Simulation summary

At the DFT-r2SCAN level, O_i in a-Ga-Zn-O (Ga:Zn = 2:1) (-1 charge state, O coordinated to three Ga atoms at 1.81, 1.93 and 2.01 Å) (remark: a learned potential made the glass) shows a net Bader charge of that oxygen atom of -1.33 e.
At the DFT-r2SCAN level, interstitial O in amorphous In-Ga-Zn oxide (In:Ga:Zn = 3:1:1) (charge -1, with O bonded to In at 2.27 Å, In at 2.36 Å, Zn at 2.45 Å, In at 2.50 Å) (remark: a learned potential made the glass) shows a net Bader charge of that oxygen atom of -0.88 e.
According to DFT-r2SCAN, O interstitial in amorphous In-Ga-Zn-O (In:Ga:Zn = 5:1:3) (charge -1, with O bonded to Zn at 1.99 Å, In at 2.22 Å, In at 2.39 Å, In at 2.63 Å) (remark: a learned potential made the glass) has a net Bader charge of that oxygen atom of -0.96 e.
At the DFT-r2SCAN level, O_i in a-Ga-Zn-O (Ga:Zn = 5:1) (charge -1, with O bonded to Ga at 1.88 Å, Ga at 1.98 Å) (remark: a learned potential made the glass) shows a net Bader charge of that oxygen atom of -1.01 e.
At the DFT-r2SCAN level, interstitial O in amorphous In-Ga-Zn oxide (In:Ga:Zn = 1:1:2) (charge -1, with O bonded to Zn at 1.89 Å, Ga at 1.98 Å, Zn at 2.09 Å, In at 2.20 Å) (remark: a learned potential made the glass) shows a net Bader charge of that oxygen atom of -1.29 e.
At the DFT-r2SCAN level, interstitial O in amorphous InGaZnO4 (cooling rate of 270 × 10¹² K/s) (charge -1, with O bonded to Zn at 1.94 Å, In at 2.09 Å, Ga at 2.23 Å) (remark: a learned potential made the glass) shows a net Bader charge of that oxygen atom of -1.00 e.
According to DFT-r2SCAN, O interstitial in amorphous In-Ga-Zn-O (In:Ga:Zn = 4:1:1) (-1 charge state, O coordinated to three In atoms at 2.08, 2.12 and 2.29 Å) (remark: a learned potential made the glass) has a net Bader charge of that oxygen atom of -1.09 e.
According to DFT-r2SCAN, O_i in a-In-Zn-O (In:Zn = 2:1) (-1 charge state, O coordinated to three In atoms at 2.12, 2.22 and 2.33 Å) (remark: a learned potential made the glass) has a net Bader charge of that oxygen atom of -1.07 e.